Simulation summary

W2Ti2SSe7 (Pm, No. 6) was studied in PBE+D3(BJ), where its mean distance from the Ti site to its 6 nearest neighbours equals 2.533 Å.
Within DFT-PBE, Ti3SiO8 (C2/m, No. 12) is found to have a mean distance from the Ti site to its 6 nearest neighbours of 1.971 Å.
Within r²SCAN+rVV10, TiSn2S3Se3 (Cm, No. 8) is found to have a mean distance from the Ti site to its 6 nearest neighbours of 2.535 Å.
TiSi2O6 (C2/c, No. 15) was studied in DFT (r2SCAN), where its mean distance from the Ti site to its 6 nearest neighbours equals 1.982 Å.
Within DFT (r2SCAN), WTi2SiO8 (Pm, No. 6) is found to have a mean distance from the Ti site to its 6 nearest neighbours of 1.959 Å.